## the reaction C2H5* → CH3* + CH2* on Al-terminated Al3Ti(110)
harmonic transition-state theory on RPBE//rev-vdW-DF2 results
log10 of the forward rate constant in s⁻¹ at 200 °C: -6.3
log10 of the forward rate constant in s⁻¹ at 300 °C: -3.0
log10 of the forward rate constant in s⁻¹ at 400 °C: -0.6
log10(k_rev/s⁻¹) at 300 °C, per site at unit coverages: -1.7